DFT results

Sc11Ni8Bi11 (space group C2), (001) surface by the study of adsorption in HSE06 (starting from r2SCAN+rVV10's structures) => adsorption energy of C by HSE06 2.86 eV
(0001) In4Mo6Mg2Sc3C6 surface (space group P-3c1, no. 165) by the study of adsorption in HSE06 (starting from r2SCAN's structures) => adsorption energy of C by HSE06 4.30 eV, adsorption energy of O by HSE06 0.25 eV, adsorption energy of C less that of O by HSE06 4.05 eV
(100) GaRu2As surface (space group P21, no. 4) by the study of adsorption in HSE06 (starting from r2SCAN+rVV10's structures) => adsorption energy of C by HSE06 2.88 eV
Zn7HfTaO4N5 (space group Cc), (010) surface by the study of adsorption in HSE06 (starting from r2SCAN's structures) => adsorption energy of C by HSE06 4.18 eV